According to DFT-PBEsol, NaLi2Bi (Fm-3m) has a density of 4.923 g/cm^3, an average distance from each atom to its closest neighbor of 2.997 angstrom, an a-axis length of 6.922 angstrom and an average of the 8 shortest interatomic distances from the Bi site of 2.997 angstrom.
In experiments on unstrained SiC (3C, F-43m), the electron mass is 0.32 m_e (conductivity). According to DFT-PBEsol, β-silicon carbide (sheared by +1.8% between the [001] and [110] axes) (remark: doubtful) has an effective mass of electrons of 0.29 m_0.
According to DFT-PBEsol, MoGe (No. 187) has a lowest ω_opt(Γ) (< 0 if imaginary) of 230.8 cm-1.
At the SevenNet-l3i5 (machine-learned potential) level, Pt2CuAl (No. 119) shows a Voigt–Reuss–Hill shear modulus of 29.34 GPa, a VRH-averaged elastic modulus E of 83.64 GPa, a C11 of 227.2 GPa, a C12 of 201.1 GPa, a C13 of 151.9 GPa and a C33 of 227.8 GPa.